formula  space group  system  functional  remark  result
low-cristobalite SiO₂(101) carrying 4.9 single (Q³) SiOH groups per 100 Å²  -  reaction O-H* + GeF4 → O-GeF3* + HF (first ligand exchange), calculated in a cell of 1.63 square nanometers  r2SCAN+rVV10  the saddle covers only part of the step  zero-point energy correction to the activation barrier from the adsorbed state -0.05 eV; ZPE contribution to the barrier height measured from the separated reactants -0.01 eV
isolated Cr adatom at a close-packed step edge of Al(100)  -  -  transition-state theory on r2SCAN+rVV10  this method missed its lab check on barriers; the prefactor is assumed, and may be tenfold off  Γ_ex per path for step descent at 25 °C 55000 s⁻¹; Γ_ex per path for step descent at 100 °C 2.1e+06 s⁻¹; Γ_ex per path for step descent at 250 °C 1.4e+08 s⁻¹; Γ_ex per path for step descent at 400 °C 1.4e+09 s⁻¹
thermal ALD of Ni₂Al₃ on Al-terminated Ni₂Al₃(101̄1) using Ni(CH2CHCH2)Cp, Al(CH₃)₂Cl and H₂ dosed in that order  -  doses: 10 Pa for 2 s then 100 Pa for 10 s then 100 Pa for 10 s, with 5 s purges  a mean-field microkinetic model on RPBE//rev-vdW-DF2 (worse than guessing on published processes)  this model missed its lab check; growth from the precursor alone may be false; the model has no sink for the precursor's carbon, so any that stays limits growth; no growth of Ni2Al3, with solid C favoured; that may be false, as this functional puts deposition too far uphill  net Al loading per cycle at T = 200 °C 0.0057 atoms/nm²; net Ni loading per cycle at T = 200 °C 0.00 atoms/nm²
subsurface interstitial H under the Mo/Si-terminated tetragonal MoSi₂(110) surface  -  energetically most favourable site up to 2.15 Å into the slab, at 1.9 H atoms per square nanometre  BEEF-vdW on rescaled rev-vdW-DF2 geometries  the same calculation in rev-vdW-DF2 missed its lab check on pure metals  incorporation energy of H with μ_H = ½ E(H₂) (gas-phase molecule, negative if exothermic) 1.05 eV; relative energy (on-surface hydrogen taken as zero) 1.17 eV
SiHCl3 adsorbed on Si-terminated C54-TiSi2(111) precovered with 3.9 (Cp) per nm²  -  1.82 nm² of surface per periodic cell  rev-vdW-DF2  the layer has a lower arrangement that the search missed  net atoms-in-molecules (AIM) charge of the adsorbate -0.01 e; work function shift upon adsorption 0.16 eV; largest harmonic frequency of the adsorbed species 2240 1/cm
aqueous cleavage of the Si-O bond of Si(OH)3-OH by water (helped by ethylenediamine)  -  3 additional explicit water molecules, 1 M etchant, associative mechanism  LC-ωPBE-D3(BJ)/SMD//B3LYP-D4  this method missed its lab check  relative Gibbs energy of the pre-reactive complex (25 °C, separated reactants as zero) -0.3 kJ/mol; Gibbs energy of activation for TS1 measured from the separated reactants (Si-O formation and H transfer, 25 °C) 51.0 kJ/mol; free energy of the adduct intermediate relative to the isolated reactants at 25 °C 32.4 kJ/mol; Gibbs free energy of TS2 (Si–O bond cleavage with 2 H transfers) relative to the separated reactants at 25 °C 51.8 kJ/mol; Gibbs free energy change from the separated reactants to the product complex at 25 °C -1.3 kJ/mol
tetragonal GeO₂  -  Ge-site As, charge 0, spin 1/2, about D2h symmetry, nucleus: As with 6 O at 1.93 to 1.96 Å, part of the defect and with the most spin  HSE06  this charge is never the stable one; the sign means little, as η is near 1  ⁷⁵As nuclear quadrupole coupling constant -27.3 MHz; EFG asymmetry parameter η 0.93
amorphous InGaZnO₄ with a surface OH density of 6.9 nm⁻²  -  band of the Zn-O stretch of OH bonded to two Zn (one mode per cell) at the reacting site after the step O-AlCl2* + H2O → O-AlCl(OH)* + HCl (earlier: AlCl3 monomer binds at O-H and loses Cl as HCl), cell covering 1.2 square nanometres  GGA-PBEsol  such values missed their lab check in r2SCAN+rVV10; one small patch, and a learned potential made the glass; the product may have lower forms; less sure, as it couples to atoms that were held  harmonic vibrational wavenumber ν̃ 375 1/cm
bare Mo(110) slab  -  C atom (bonded to H, O and 2 C; one of 4 alike) of intact adsorbed Ti(OiPr)4, adsorbate coverage of 0.65 per nm²  PBEsol ΔSCF on r2SCAN+rVV10 geometries  its lab check passed, but had no case like this  C 1s core-level binding energy relative to E_F (calibrated against one experimental peak) 286.66 eV
WSi₂  -  ledge along [11̄1] on the (110)-oriented surface, C11b, (4 3 1̄) vicinal surface with 13.7 Å wide terraces, unreconstructed monolayer-high step, PBEsol third-lowest-energy edge termination with chemical potentials halfway between their limits, lowest-coordination edge atom W, 5-fold, step 1 Si atom short of stoichiometry per period, 9-fold coordinated Si atom (neighbours within 3.13 Å)  GGA-PBEsol  -  outward displacement from the bulk position normal to the vicinal surface 0.04 Å; average bond length change relative to bulk -0.3 %
otherwise clean InN(10-10)  -  reaction In(CH3)2* → InCH3* + CH3* (decomposition of an adsorbed fragment; the group's CH3 moves to a surface In atom that is three or more bonds from its site, and its In atom bonds to a surface N atom that is two bonds from its site) at two bonded surface atoms (In-H and N-In(CH3)2), 1.61 nm² cell  rev-vdW-DF2//r2SCAN+rVV10  r2SCAN+rVV10 missed its lab check on barriers; the surface rearranged as it relaxed  activation energy from the start of the reaction path 0.23 eV; ΔE‡_rev 0.43 eV
orthorhombic Si₂N₂O  Cmc2₁  Al–Al defect pair (Al_Si–Al_Si), charge 0, spin 1, about C1 symmetry, nucleus: O with 2 Si at 1.61 to 1.64 Å, 4.54 Å from the atom with the most spin  HSE06  -  smallest-magnitude principal value of the ¹⁷O hyperfine tensor -2.72 MHz; ¹⁷O HFC principal value A_ii (second largest in magnitude) -2.75 MHz; ¹⁷O HFC principal value A_ii (greatest in magnitude) -9.48 MHz; A_iso^core(¹⁷O) 1.66 MHz
non-crystalline Ga-Zn oxide of metal composition Ga:Zn = 1:1  -  Zn atom (bonded to 4 O at 1.92 to 2.08 Å), pristine structure from quench run 4  HSE06 on r2SCAN geometries  such values missed their lab check; a learned potential made the glass  ⁶⁷Zn NQCC (C_Q) 23.4 MHz
an SnS-type monolayer of PbGeSSe (Ge and Se above, Pb and S below)  -  lowest form kept from a search in a 2×2 cell, on the polar form's lattice, space group P1  r2SCAN+rVV10  not checked against measurements; only roughly relaxed, and may have returned to the polar or another known form  total energy with respect to the polar structure 5.00 meV per 4-atom cell; magnitude of the vacuum-level offset between its two sides 1.28 V; vertical centre-to-centre distance between the highest and lowest atoms 2.74 Å
amorphous GeS2  -  reaction S-S + CH3OH → S-OCH3 + H-S of one molecule with one S-S bond, lowest found in a search over such bonds  r2SCAN on r2SCAN+rVV10 geometries  barely checked against measurements; a learned potential made the glass; probably about 0.2 eV too low, to judge by coupled cluster on molecules; a higher saddle may lie on the way  E_TS (vs. free gas + empty glass) 2.49 eV
interfacial Zr at coincident Cu(111)/3C-SiC(1̄1̄1̄) (C-terminated)  -  1 solute per 0.72 nm², 13:9 surface unit cell match, twist angle 13.9°, SiC strain -1.4% and -1.4%  RPBE  the same calculation in r2SCAN missed its lab check; an idealized interface, with no sites tried inside the SiC  Rice-Wang change in cleavage work per impurity atom (negative when embrittling), impurity left on the Cu side of the cleaved interface 1.92 eV
surface step Al(CH₃)₃(ads) → Al(CH₃)₂(ads) + CH₃(ads) on Al/Co-terminated CoAl(110) with a preadsorbed PF₃ coverage of 3.3 nm⁻²  -  0.91 nm² of surface per periodic cell  RPBE//rev-vdW-DF2  an adsorbed state may be short-lived; no saddle, as the path falls straight to the products; DFT didn't follow the whole path  maximum energy along the proposed path relative to the separately adsorbed products 1.25 eV
4H-SiC  P63mc  Cl on C's site next to Ti on Si's site, in its lowest form at each charge  HSE06  not checked against measurements  thermodynamic transition level ε(+3/+2) relative to the valence band maximum at a hydrostatic volumetric strain of -1.5% 1.660 eV; thermodynamic transition level ε(+3/+2) relative to the valence band maximum at a hydrostatic volumetric strain of +1.5% 1.619 eV; Fermi level above E_V at which the stable charge state changes between +3 and +2, with -2% biaxial strain in the (001) plane 1.597 eV; Fermi level above E_V at which the stable charge state changes between +3 and +2, with +2% biaxial strain in the (001) plane 1.495 eV; (+3/+2) charge transition level above the VBM at -1% strain under uniaxial stress along [100], most favorable defect orientation 1.568 eV; (+3/+2) charge transition level above the VBM at +1% strain under uniaxial stress along [100], most favorable defect orientation 1.583 eV
initially bare diamond(100), with symmetric dimers (2×1), after adsorbing 1.0 HCl per nm²  -  simulation cell with a 1.01 nm² cross-section parallel to the surface  r2SCAN+rVV10  r2SCAN+rVV10's magnetism here may be an artefact; this method missed its lab check on level shifts  ΔV_vac relative to the unmodified surface, referenced to the bulk-like potential in the slab interior -0.09 eV
non-crystalline Ga-Zn oxide of metal composition Ga:Zn = 2:1  -  Ga atom (bonded to 4 O; 3.12 Å from the defect) at an O vacancy with one H 2.3 Å away (charge -1; as H on metal; the missing O was bonded to 2 Ga and 1 Zn; the metals nearest to the vacant site are Zn at 1.2 Å, Ga at 1.7 Å, Ga at 2.5 Å, Ga at 3.0 Å and Ga at 3.1 Å)  r²SCAN  such values missed their lab check; a learned potential made the glass; metals trap two of the electrons  quadrupole interaction constant C_Q of the ⁷¹Ga nucleus 16.4 MHz; EFG asymmetry parameter η 0.81
an extra H atom in amorphous Ta50Si20N30  -  mean over cells, at the most stable site  r²SCAN  a learned potential made the glass  minimum H–host separation 1.88 Å; coordination number of H 3
reaction Ir(C2H4)2(Cp)* → Ir(C2H4)(Cp)* + C2H4* on Ir(211) precovered with 5.5 H per nm²  -  1.82 nm² of surface per periodic cell  rev-vdW-DF2  this method missed its lab check on clean surfaces' barriers; an adsorbate's ring lies on the surface, and has nearly left its metal  activation barrier relative to the adsorbed reactant 0.37 eV
monoclinic ordered Sc₀.₁₂₅Al₀.₈₇₅N  Cm  Sc-site Au, atomically ordered alloy  HSE06  spin-orbit coupling matters here, and is left out; less sure for a partly filled d or f shell; a charge may not be stable; the carriers may be the host's own; the host's gap may be too narrow  double donor level (2+/+) above E_v 0.25 eV; double donor level (2+/+) below E_c 5.09 eV
polar orthorhombic (Pca21) Hf₀.₇₅Zr₀.₂₅O₂ with Sc on 12.5% of the cation sites and compensating vacancies on 3.12% of the O sites  -  zero external stress, random alloy modelled by one Hf₂₁Zr₇Sc₄O₆₂ SQS  HSE06  not checked against measurements  VRH bulk modulus 203 GPa; G_H 92 GPa